Relaxed structures from a DFT study of interstitial C near the interface of nitrided SiO2 on the polar faces of 4H-SiC

They can include metastable forms and reference structures, such as a clean host or a free molecule. Learned potentials proposed many of the starting structures, and made any amorphous part.

A periodic cell (C84H3N13O62Si122, charge +1, net moment 1 μB), relaxed in HSE06:
284
Lattice="11.0972 0 0 -0.4268 11.089 0 -0.4669 -0.38 26.8402" pbc="T T T"
C 8.001 0.713 0.551
C 2.043 2.077 0.713
C 6.356 6.523 0.739
C 3.3 7.301 0.682
C 0.215 7.957 0.676
C 10.142 2.95 0.807
N 5.023 1.399 0.922
C 1.228 5.072 0.873
N 8.383 8.797 0.893
N 5.421 9.58 0.868
N 2.464 10.264 0.944
N 10.555 10.982 0.903
N 7.112 3.622 0.985
N 4.209 4.299 0.985
N 9.263 5.835 1.024
Si 1.589 0.342 1.346
Si 9.74 1.145 1.31
Si 5.048 7.86 1.257
Si 2.005 8.563 1.318
Si 10.054 9.299 1.286
Si 7.117 10.02 1.254
Si 4.157 10.78 1.344
Si 6.698 1.917 1.351
Si 3.774 2.604 1.36
Si 0.777 3.345 1.425
Si 8.791 4.147 1.439
Si 5.859 4.79 1.438
Si 2.961 5.528 1.424
Si 8.06 7.087 1.404
Si -0.147 6.262 1.468
C 1.589 0.403 3.235
C 9.694 1.143 3.218
C 6.726 1.871 3.244
C 5.022 7.772 3.169
C 2.011 8.514 3.227
C 10.13 9.248 3.199
C 7.143 10.038 3.189
C 4.164 10.761 3.225
C 3.726 2.604 3.26
C 0.757 3.35 3.295
C 8.847 4.1 3.309
C 5.871 4.838 3.307
C 2.897 5.573 3.296
C -0.105 6.302 3.324
C 7.995 7.066 3.284
Si 3.765 9.026 3.787
Si 0.718 9.769 3.824
Si 8.85 10.496 3.845
Si 6.296 0.156 3.867
Si 3.299 0.882 3.874
Si 0.306 1.623 3.876
Si 8.421 2.364 3.889
Si 5.44 3.099 3.895
Si 2.465 3.837 3.908
Si 10.56 4.576 3.924
Si 7.571 5.338 3.923
Si 4.599 6.071 3.895
Si 1.606 6.79 3.892
Si 9.703 7.551 3.903
Si 6.715 8.305 3.853
C 3.804 9.036 5.668
C 0.718 9.78 5.718
C 6.3 0.154 5.771
C 3.298 0.88 5.776
C 0.298 1.631 5.769
C 8.426 2.361 5.784
C 5.441 3.099 5.788
C 2.453 3.841 5.795
C 10.562 4.594 5.808
C 7.568 5.332 5.807
C 4.592 6.066 5.789
C 1.615 6.819 5.806
C 9.7 7.549 5.797
C 6.708 8.284 5.772
C 8.851 10.481 5.763
Si 2.086 8.593 6.131
Si 1.578 0.409 6.375
Si 9.695 1.116 6.391
Si 6.722 1.872 6.409
Si 3.737 2.605 6.402
Si 0.738 3.353 6.405
Si 8.844 4.093 6.403
Si 5.863 4.825 6.418
Si 2.896 5.559 6.41
Si -0.119 6.33 6.417
Si 7.989 7.054 6.417
Si 5.007 7.781 6.397
Si 10.135 9.258 6.412
Si 7.137 10.002 6.401
Si 4.171 10.752 6.377
C 2.133 9.005 7.917
C 1.534 0.469 8.263
C 9.68 1.097 8.275
C 6.716 1.866 8.301
C 3.738 2.574 8.284
C 0.715 3.361 8.291
C 8.818 4.074 8.278
C 5.852 4.812 8.312
C 2.894 5.449 8.292
C -0.171 6.28 8.303
C 7.978 7.044 8.317
C 4.961 7.759 8.308
C 10.134 9.253 8.329
C 7.11 9.987 8.3
C 4.173 10.754 8.289
C 1.875 8.011 8.73
Si 7.978 0.624 8.936
Si 5.023 1.377 8.937
Si 2.014 2.139 8.889
Si 10.082 2.831 8.87
Si 7.132 3.585 8.94
Si 1.15 5.085 8.908
Si 9.234 5.771 8.945
Si 6.276 6.535 8.947
Si 8.392 8.776 8.95
Si -0.129 -0.095 8.953
Si 4.166 4.263 8.953
Si 5.401 9.481 8.956
Si 2.442 10.496 8.951
Si 3.393 7.041 9.059
Si 0.088 7.925 9.136
C 2.033 2.068 10.749
C 10.072 2.827 10.719
C 7.973 0.624 10.832
C 4.981 1.352 10.829
C 7.126 3.585 10.832
C 1.152 5.109 10.77
C 9.251 5.782 10.847
C 6.265 6.534 10.844
C 8.39 8.775 10.843
C 2.397 10.225 10.83
C -0.126 -0.107 10.854
C 4.141 4.307 10.862
C 3.293 7.223 10.923
C 5.392 9.469 10.851
C 0.193 7.99 10.982
Si 0.715 3.329 11.16
Si 9.691 1.138 11.448
Si 6.686 1.863 11.447
Si 1.567 0.395 11.514
Si 3.694 2.585 11.472
Si 8.848 4.047 11.453
Si 5.857 4.808 11.49
Si 2.834 5.499 11.535
Si 7.977 7.038 11.451
Si 4.993 7.738 11.53
Si 1.957 8.474 11.476
Si 10.069 9.289 11.536
Si 7.097 9.995 11.464
Si 4.125 10.715 11.463
Si -0.156 6.237 11.556
C 0.717 3.32 12.882
C 9.707 1.163 13.343
C 6.665 1.876 13.31
C 7.986 7.053 13.31
C 7.089 10.004 13.347
C 4.115 10.702 13.345
C 3.673 2.6 13.374
C 8.888 4.038 13.365
C 5.894 4.823 13.4
C 4.962 7.713 13.436
C 1.953 8.476 13.362
C 10.083 9.316 13.422
C 1.577 0.406 13.488
C 2.812 5.48 13.455
C -0.148 6.226 13.484
Si 0.34 1.825 13.899
Si 8.385 2.349 13.933
Si 2.194 3.715 13.905
Si -0.391 4.36 13.929
Si 7.654 5.323 13.936
Si 3.666 8.974 13.932
Si 6.234 0.156 13.95
Si 3.318 0.879 14.008
Si 5.406 3.119 13.999
Si 9.66 7.576 13.982
Si 6.69 8.26 13.989
Si 8.776 10.554 13.969
Si 4.543 5.95 14.075
Si 1.554 6.721 14.1
Si 0.703 9.734 14.077
C 0.718 3.268 15.197
O 7.958 5.448 15.542
H 6.713 8.261 15.467
O 3.467 8.941 15.549
O 3.619 0.962 15.626
O 8.362 2.188 15.568
O 8.517 10.741 15.594
N 6.273 0.41 15.687
O 4.548 5.671 15.708
N 9.491 7.774 15.686
N 5.354 3.1 15.754
N 0.726 9.42 15.814
N 1.629 6.795 15.868
Si 7.89 0.758 16.203
Si 5.031 1.463 16.296
H 0.704 3.229 16.284
Si 2.121 8.438 16.3
Si 8.987 6.313 16.446
Si 5.008 4.491 16.749
O 10.362 5.441 16.696
Si -0.626 8.773 16.707
Si 0.609 6.255 17.186
O 6.124 5.169 17.717
O 0.028 7.681 17.722
O 7.88 0.876 17.776
O 3.917 3.929 17.846
O 8.221 6.758 17.762
O 2.579 8.441 17.821
O 9.78 9.7 17.83
O 4.881 1.512 17.907
Si 6.874 6.339 18.539
O 1.159 5.657 18.607
O 5.96 7.665 18.707
O 0.277 0.661 18.833
Si 3.988 2.585 18.764
O 2.505 1.993 18.97
Si 10.012 10.479 19.223
Si 7.61 0.375 19.28
O 6.021 10.331 19.321
Si 2.46 8.86 19.362
O 2.066 10.426 19.385
Si 1.715 0.745 19.578
Si 5.529 8.832 19.747
O 8.994 -0.256 19.77
O 7.442 5.799 19.942
Si 0.683 6.375 20.026
O 3.94 8.771 19.986
O 7.41 1.718 20.146
O 10.146 6.2 20.117
O 1.422 7.839 20.083
O 4.624 2.786 20.222
O -0.381 9.828 20.567
Si 8.812 5.503 20.751
O 8.93 3.877 20.854
O 1.413 0.877 21.175
O 6.209 8.459 21.154
Si 7.92 2.7 21.339
O 1.198 5.665 21.392
Si 5.133 2.611 21.742
Si 0.209 10.689 21.834
O 6.55 3.381 21.894
O 5.443 1.075 22.172
O 8.586 6.112 22.221
O 7.615 10.419 22.158
O 8.647 1.835 22.501
Si 6.619 9.208 22.506
O 3.996 3.125 22.749
O 10.53 0.058 22.782
O 1.265 9.927 22.8
Si 8.974 0.33 23.001
Si 1.306 5.784 22.993
O 5.343 9.819 23.277
O 2.362 6.918 23.445
O 7.361 8.157 23.434
Si 5.294 0.24 23.548
O 1.846 4.375 23.533
Si 7.745 6.605 23.484
O 6.407 5.713 23.668
O -0.076 6.127 23.746
O 3.736 0.215 23.886
Si 3.198 3.67 24.027
Si 2.041 10.364 24.158
O 8.623 0.018 24.568
O 4.595 7.321 24.71
O 6.147 0.879 24.793
O 4.207 4.689 24.773
Si 5.306 5.867 24.825
O 8.65 6.535 24.802
Si 2.998 7.527 24.786
O 2.561 9.056 24.928
O 1.522 0.145 25.132
O 2.66 2.55 25.065
Si 10.137 6.056 25.094
O -0.039 2.175 25.219
O 8.287 2.372 25.361
Si 7.612 0.875 25.51
O 9.993 4.481 25.483
Si 1.44 1.669 25.672
Si 9.748 2.921 25.826
O 2.536 6.718 26.127
O -0.289 7.148 26.131
O 6.134 5.858 26.209
H 0.798 4.699 26.624

A periodic cell (C84H3N13O62Si122, net moment 2 μB), relaxed in HSE06:
284
Lattice="11.0972 0 0 -0.4268 11.089 0 -0.4669 -0.38 26.8402" pbc="T T T"
C 8.001 0.691 0.553
C 2.042 2.049 0.721
C 6.352 6.501 0.739
C 3.299 7.278 0.68
C 0.213 7.933 0.676
C 10.142 2.928 0.809
N 5.024 1.37 0.921
C 1.226 5.043 0.861
N 8.386 8.776 0.9
N 5.421 9.555 0.867
N 2.462 10.239 0.943
N 10.555 10.959 0.911
N 7.111 3.594 0.983
N 4.214 4.266 0.97
N 9.254 5.807 1.004
Si 9.742 1.123 1.32
Si 5.046 7.837 1.266
Si 2.003 8.538 1.325
Si 10.057 9.277 1.304
Si 7.116 9.997 1.263
Si 1.589 0.312 1.366
Si 6.695 1.891 1.36
Si 3.776 2.575 1.366
Si 0.777 3.32 1.433
Si 8.787 4.123 1.442
Si 5.858 4.763 1.438
Si 2.965 5.496 1.41
Si 8.058 7.062 1.404
Si 4.155 10.753 1.353
Si -0.157 6.233 1.454
C 9.694 1.123 3.222
C 6.722 1.845 3.249
C 5.022 7.75 3.17
C 2.009 8.479 3.221
C 10.137 9.228 3.216
C 7.141 10.02 3.19
C 4.158 10.732 3.228
C 1.589 0.366 3.255
C 3.728 2.574 3.26
C 0.756 3.321 3.298
C 8.843 4.076 3.307
C 5.871 4.814 3.303
C 2.905 5.537 3.269
C -0.12 6.27 3.296
C 7.996 7.043 3.277
Si 1.599 6.74 3.85
Si 3.757 8.998 3.804
Si 6.285 0.13 3.881
Si 3.299 0.853 3.89
Si 0.309 1.593 3.893
Si 8.417 2.342 3.896
Si 5.438 3.076 3.901
Si 2.468 3.808 3.907
Si 10.557 4.552 3.925
Si 7.569 5.318 3.924
Si 4.597 6.049 3.894
Si 9.705 7.526 3.902
Si 6.719 8.285 3.853
Si 0.732 9.728 3.872
Si 8.848 10.477 3.854
C 1.596 6.715 5.707
C 3.789 8.996 5.673
C 6.275 0.129 5.786
C 3.297 0.854 5.785
C 0.306 1.596 5.785
C 8.417 2.344 5.788
C 5.439 3.082 5.79
C 2.459 3.805 5.789
C 10.557 4.569 5.807
C 7.568 5.318 5.804
C 4.593 6.049 5.785
C 9.705 7.53 5.79
C 6.724 8.272 5.76
C 0.754 9.71 5.786
C 8.846 10.473 5.761
Si 2.092 8.437 6.186
Si 1.592 0.363 6.411
Si 9.693 1.105 6.4
Si 6.711 1.85 6.417
Si 3.737 2.578 6.41
Si 0.742 3.333 6.409
Si 8.841 4.079 6.406
Si 5.864 4.811 6.42
Si 2.891 5.527 6.396
Si -0.107 6.311 6.406
Si 8 7.042 6.417
Si 5.032 7.77 6.396
Si 10.124 9.246 6.424
Si 7.13 9.992 6.406
Si 4.134 10.704 6.407
C 2.396 8.165 7.92
C 1.539 0.462 8.289
C 9.671 1.12 8.28
C 6.699 1.858 8.308
C 3.739 2.572 8.292
C 0.724 3.384 8.293
C 8.83 4.094 8.28
C 5.863 4.806 8.31
C 2.914 5.463 8.283
C -0.114 6.353 8.298
C 8.014 7.041 8.314
C 5.099 7.745 8.296
C 10.015 9.3 8.317
C 7.077 10.007 8.303
C 4.092 10.702 8.323
C 1.62 8.866 8.804
Si 7.972 0.632 8.938
Si 4.997 1.348 8.943
Si 2.013 2.143 8.893
Si 10.089 2.851 8.869
Si 7.137 3.585 8.937
Si 4.17 4.273 8.948
Si 1.174 5.128 8.901
Si 9.284 5.803 8.936
Si 6.33 6.522 8.944
Si 3.459 7.121 8.917
Si 8.345 8.793 8.946
Si -0.145 -0.08 8.951
Si 5.388 9.485 8.957
Si 0.063 8.055 9.098
Si 2.379 10.453 9.101
C 10.075 2.848 10.719
C 7.974 0.643 10.837
C 4.987 1.379 10.842
C 2.029 2.102 10.758
C 7.131 3.603 10.832
C 1.15 5.135 10.764
C 9.258 5.804 10.841
C 6.271 6.549 10.839
C 3.271 7.28 10.817
C 8.378 8.797 10.844
C -0.121 -0.084 10.863
C 4.144 4.334 10.857
C 5.386 9.498 10.859
C 0.181 8.016 10.972
C 2.417 10.323 10.975
Si 0.717 3.362 11.157
Si 9.693 1.159 11.448
Si 6.691 1.885 11.448
Si 8.853 4.071 11.444
Si 7.978 7.058 11.443
Si 1.952 8.524 11.439
Si 3.694 2.614 11.471
Si 5.859 4.829 11.482
Si 2.836 5.555 11.485
Si -0.153 6.273 11.541
Si 4.972 7.76 11.487
Si 10.066 9.308 11.529
Si 7.092 10.015 11.467
Si 4.139 10.758 11.512
Si 1.562 0.447 11.56
C 0.713 3.346 12.881
C 9.708 1.19 13.348
C 6.669 1.899 13.319
C 7.987 7.074 13.307
C 3.673 2.626 13.38
C 8.889 4.064 13.362
C 5.895 4.844 13.396
C 2.813 5.517 13.423
C 4.952 7.731 13.406
C 1.953 8.496 13.353
C 10.084 9.341 13.424
C 7.091 10.027 13.354
C 4.132 10.73 13.389
C 1.567 0.445 13.531
C -0.149 6.254 13.476
Si 0.337 1.862 13.917
Si 8.389 2.376 13.933
Si 2.195 3.752 13.888
Si -0.39 4.394 13.92
Si 7.653 5.346 13.928
Si 3.665 8.991 13.925
Si 6.244 0.178 13.969
Si 3.319 0.907 14.027
Si 5.407 3.143 13.996
Si 9.661 7.599 13.973
Si 6.681 8.277 13.969
Si 8.781 10.578 13.969
Si 4.539 5.974 14.054
Si 1.555 6.748 14.081
Si 0.706 9.755 14.074
C 0.72 3.319 15.196
H 6.687 8.263 15.449
O 7.95 5.471 15.54
O 3.476 8.936 15.547
O 3.626 0.994 15.649
O 8.373 2.22 15.573
O 8.528 10.769 15.598
N 6.29 0.439 15.707
O 4.537 5.689 15.694
N 9.492 7.793 15.683
N 5.36 3.124 15.756
N 0.733 9.43 15.816
N 1.624 6.802 15.862
Si 7.907 0.789 16.206
Si 5.045 1.491 16.302
H 0.71 3.291 16.284
Si 2.124 8.44 16.289
Si 8.981 6.334 16.438
Si 5 4.514 16.736
O 10.351 5.458 16.702
Si -0.619 8.785 16.702
Si 0.604 6.267 17.176
O 6.115 5.19 17.711
O 0.027 7.692 17.724
O 7.906 0.901 17.784
O 3.916 3.949 17.847
O 8.217 6.779 17.759
O 2.582 8.441 17.816
O 9.787 9.713 17.829
O 4.901 1.54 17.917
Si 6.872 6.354 18.53
O 1.155 5.664 18.6
O 5.957 7.678 18.705
O 0.276 0.679 18.84
Si 3.994 2.605 18.763
O 2.514 2.001 18.971
Si 10.015 10.49 19.221
Si 7.618 0.386 19.275
O 6.026 10.343 19.312
Si 2.46 8.866 19.352
O 2.061 10.431 19.374
Si 1.72 0.754 19.574
Si 5.528 8.847 19.741
O 8.996 -0.251 19.775
O 7.44 5.804 19.931
Si 0.682 6.381 20.018
O 3.939 8.789 19.983
O 10.144 6.206 20.115
O 1.426 7.843 20.081
O 7.408 1.721 20.153
O 4.622 2.804 20.228
O -0.377 9.836 20.564
Si 8.808 5.507 20.743
O 8.925 3.88 20.851
O 6.21 8.47 21.147
O 1.423 0.881 21.174
Si 7.919 2.703 21.343
O 1.194 5.666 21.384
Si 5.133 2.61 21.744
Si 0.214 10.695 21.831
O 6.55 3.381 21.901
O 5.446 1.073 22.169
O 8.577 6.111 22.213
O 7.622 10.417 22.16
O 8.649 1.836 22.502
Si 6.622 9.208 22.504
O 10.534 0.064 22.779
O 3.993 3.112 22.755
O 1.268 9.927 22.793
Si 8.978 0.331 23.005
Si 1.299 5.776 22.986
O 5.344 9.817 23.272
O 2.351 6.911 23.441
O 7.357 8.149 23.429
Si 5.298 0.239 23.547
O 1.842 4.365 23.519
Si 7.738 6.596 23.481
O 6.401 5.704 23.663
O -0.085 6.111 23.738
O 3.738 0.213 23.881
Si 3.188 3.66 24.029
Si 2.044 10.359 24.154
O 8.625 0.01 24.568
O 4.591 7.311 24.689
O 6.152 0.871 24.79
O 4.198 4.683 24.768
Si 5.3 5.858 24.822
O 8.645 6.52 24.795
Si 2.996 7.518 24.782
O 2.567 9.049 24.914
O 1.522 0.134 25.125
O 2.648 2.542 25.066
Si 10.132 6.04 25.093
O -0.041 2.158 25.222
O 8.286 2.358 25.361
Si 7.613 0.86 25.52
O 9.99 4.462 25.47
Si 1.436 1.651 25.684
Si 9.747 2.905 25.833
O 2.538 6.709 26.119
O -0.296 7.135 26.123
O 6.125 5.85 26.203
H 0.794 4.658 26.612

A periodic cell (C84H3N13O62Si122, charge -1, net moment 1 μB), relaxed in HSE06:
284
Lattice="11.0972 0 0 -0.4268 11.089 0 -0.4669 -0.38 26.8402" pbc="T T T"
C 7.999 0.692 0.554
C 2.041 2.051 0.722
C 6.349 6.504 0.747
C 3.298 7.28 0.688
C 0.212 7.935 0.682
C 10.14 2.93 0.811
N 5.021 1.37 0.926
C 1.225 5.046 0.865
N 8.384 8.777 0.901
N 5.418 9.555 0.872
N 2.459 10.24 0.946
N 10.553 10.961 0.911
N 7.109 3.596 0.984
N 4.21 4.269 0.974
N 9.254 5.81 1.008
Si 9.74 1.124 1.325
Si 5.042 7.84 1.282
Si 2.001 8.54 1.336
Si 10.055 9.278 1.312
Si 7.113 9.997 1.271
Si 1.587 0.313 1.374
Si 6.693 1.892 1.367
Si 3.775 2.577 1.375
Si 0.775 3.323 1.439
Si 8.785 4.125 1.449
Si 5.855 4.765 1.446
Si 2.961 5.5 1.422
Si 8.057 7.064 1.412
Si 4.152 10.752 1.366
Si -0.156 6.236 1.465
C 9.692 1.125 3.222
C 5.017 7.753 3.181
C 2.005 8.482 3.226
C 10.135 9.23 3.217
C 7.138 10.022 3.191
C 4.154 10.729 3.238
C 1.586 0.368 3.257
C 6.72 1.845 3.252
C 3.725 2.575 3.263
C 0.754 3.324 3.299
C 8.841 4.078 3.31
C 5.869 4.815 3.307
C 2.902 5.541 3.278
C -0.117 6.274 3.304
C 7.993 7.044 3.281
Si 3.746 8.996 3.83
Si 6.281 0.13 3.89
Si 3.296 0.854 3.898
Si 0.306 1.596 3.898
Si 8.415 2.344 3.903
Si 5.436 3.077 3.909
Si 2.465 3.811 3.915
Si 10.557 4.555 3.934
Si 7.568 5.319 3.932
Si 4.595 6.05 3.905
Si 1.6 6.751 3.875
Si 9.703 7.528 3.911
Si 6.716 8.287 3.862
Si 0.731 9.729 3.883
Si 8.845 10.48 3.859
C 1.599 6.732 5.731
C 3.772 8.991 5.699
C 6.27 0.128 5.789
C 3.294 0.854 5.787
C 0.301 1.602 5.782
C 8.415 2.346 5.79
C 5.437 3.081 5.792
C 2.457 3.806 5.79
C 10.556 4.573 5.81
C 7.567 5.319 5.807
C 4.594 6.048 5.789
C 9.704 7.532 5.792
C 6.723 8.273 5.761
C 0.742 9.719 5.786
C 8.84 10.477 5.758
Si 2.072 8.457 6.274
Si 1.586 0.367 6.412
Si 9.691 1.106 6.406
Si 6.709 1.848 6.424
Si 3.734 2.577 6.418
Si 0.74 3.336 6.416
Si 8.842 4.08 6.413
Si 5.863 4.811 6.428
Si 2.889 5.529 6.407
Si -0.104 6.316 6.42
Si 8 7.044 6.425
Si 5.029 7.77 6.407
Si 10.118 9.251 6.426
Si 7.126 9.993 6.413
Si 4.129 10.701 6.421
C 2.364 8.196 8.007
C 1.541 0.453 8.277
C 9.675 1.116 8.282
C 6.699 1.854 8.309
C 3.74 2.565 8.293
C 0.725 3.381 8.293
C 8.832 4.092 8.281
C 5.866 4.802 8.312
C 2.918 5.45 8.28
C -0.11 6.357 8.303
C 8.02 7.037 8.316
C 5.113 7.74 8.293
C 10.018 9.299 8.303
C 7.078 10.005 8.303
C 4.087 10.696 8.326
Si 7.974 0.629 8.941
Si 4.995 1.338 8.948
Si 2.013 2.134 8.894
Si 10.092 2.847 8.872
Si 7.139 3.582 8.941
Si 1.178 5.131 8.906
Si 9.293 5.803 8.942
Si 6.336 6.52 8.948
Si 3.469 7.114 8.907
Si 8.351 8.792 8.947
Si -0.134 -0.092 8.952
Si 4.171 4.266 8.953
Si 5.386 9.479 8.96
Si 0.068 8.074 9.11
C 1.695 8.784 9.125
Si 2.358 10.438 9.111
C 10.078 2.846 10.72
C 7.976 0.64 10.838
C 4.998 1.379 10.842
C 2.025 2.112 10.756
C 7.135 3.597 10.834
C 1.154 5.14 10.767
C 9.258 5.791 10.842
C 6.287 6.541 10.839
C 3.329 7.225 10.807
C 8.366 8.799 10.842
C -0.12 -0.087 10.863
C 4.151 4.318 10.858
C 5.381 9.494 10.86
C 0.111 7.997 10.991
C 2.433 10.392 10.989
Si 1.951 8.527 11.142
Si 0.719 3.369 11.158
Si 9.697 1.155 11.446
Si 6.694 1.883 11.448
Si 8.854 4.067 11.444
Si 7.987 7.054 11.44
Si 3.696 2.604 11.467
Si 5.863 4.825 11.478
Si 2.851 5.55 11.485
Si -0.159 6.272 11.547
Si 4.98 7.744 11.486
Si 10.055 9.304 11.535
Si 7.084 10.011 11.465
Si 4.14 10.764 11.516
Si 1.565 0.456 11.566
C 0.712 3.344 12.883
C 9.707 1.189 13.348
C 6.67 1.894 13.321
C 7.989 7.072 13.306
C 1.949 8.49 13.295
C 3.672 2.62 13.379
C 8.89 4.062 13.363
C 5.896 4.84 13.395
C 2.816 5.51 13.422
C 4.957 7.727 13.402
C 10.077 9.343 13.428
C 7.092 10.025 13.355
C 4.135 10.727 13.391
C 1.562 0.445 13.533
C -0.15 6.246 13.48
Si 0.339 1.858 13.917
Si 8.39 2.376 13.929
Si 2.196 3.752 13.886
Si -0.387 4.394 13.922
Si 7.654 5.345 13.923
Si 3.639 8.977 13.886
Si 6.241 0.171 13.968
Si 3.317 0.898 14.022
Si 5.406 3.139 13.988
Si 4.538 5.975 14.045
Si 1.561 6.77 14.044
Si 9.666 7.598 13.965
Si 6.678 8.274 13.965
Si 0.722 9.734 14.037
Si 8.782 10.576 13.969
C 0.719 3.315 15.197
H 6.693 8.26 15.446
O 7.95 5.469 15.54
O 3.485 8.93 15.523
O 3.623 0.993 15.649
O 8.372 2.223 15.573
O 8.526 10.77 15.602
N 6.29 0.439 15.71
O 4.544 5.692 15.693
N 9.496 7.79 15.681
N 5.358 3.122 15.755
N 1.626 6.798 15.847
N 0.738 9.428 15.801
Si 7.906 0.792 16.199
Si 5.042 1.488 16.295
H 0.71 3.286 16.285
Si 2.13 8.438 16.255
Si 8.987 6.332 16.429
Si 5.001 4.513 16.726
O 10.353 5.454 16.704
Si -0.606 8.782 16.686
Si 0.611 6.269 17.157
O 6.114 5.184 17.713
O 0.03 7.689 17.721
O 7.912 0.908 17.781
O 3.918 3.952 17.846
O 8.224 6.771 17.758
O 2.583 8.451 17.792
O 9.799 9.709 17.823
O 4.898 1.539 17.915
Si 6.877 6.349 18.52
O 1.156 5.665 18.592
O 5.965 7.676 18.701
O 0.275 0.682 18.842
Si 3.995 2.607 18.755
O 2.514 2.007 18.977
Si 10.019 10.486 19.21
Si 7.624 0.386 19.266
Si 2.461 8.867 19.325
O 6.031 10.344 19.309
O 2.063 10.434 19.37
Si 1.721 0.756 19.569
Si 5.53 8.847 19.729
O 9 -0.254 19.77
O 7.439 5.804 19.929
Si 0.683 6.388 20.001
O 3.94 8.791 19.963
O 10.144 6.21 20.113
O 1.431 7.848 20.069
O 7.413 1.718 20.153
O 4.623 2.804 20.225
O -0.376 9.835 20.56
Si 8.808 5.51 20.737
O 8.927 3.882 20.852
O 6.202 8.473 21.143
O 1.423 0.881 21.172
Si 7.922 2.702 21.339
O 1.191 5.681 21.378
Si 5.134 2.61 21.739
Si 0.214 10.693 21.825
O 6.552 3.379 21.899
O 5.447 1.073 22.167
O 8.575 6.112 22.21
O 7.62 10.417 22.159
O 8.651 1.836 22.501
Si 6.618 9.209 22.498
O 10.533 0.061 22.775
O 3.997 3.11 22.755
O 1.266 9.929 22.793
Si 8.977 0.33 23.004
Si 1.296 5.782 22.98
O 5.343 9.819 23.27
O 2.344 6.918 23.445
O 7.352 8.148 23.422
Si 5.298 0.241 23.546
O 1.846 4.369 23.505
Si 7.738 6.597 23.479
O 6.403 5.703 23.668
O -0.086 6.108 23.74
O 3.738 0.217 23.877
Si 3.187 3.662 24.025
Si 2.043 10.363 24.153
O 8.623 0.01 24.567
O 4.589 7.314 24.676
O 6.153 0.871 24.788
O 4.197 4.686 24.763
Si 5.298 5.861 24.825
O 8.648 6.527 24.792
Si 2.994 7.522 24.785
O 2.569 9.055 24.913
O 1.522 0.14 25.122
O 2.642 2.547 25.06
Si 10.132 6.041 25.098
O -0.043 2.161 25.224
O 8.287 2.357 25.36
Si 7.613 0.86 25.525
O 9.985 4.463 25.469
Si 1.434 1.656 25.689
Si 9.745 2.906 25.839
O 2.544 6.714 26.122
O -0.295 7.136 26.126
O 6.117 5.86 26.206
H 0.794 4.664 26.616
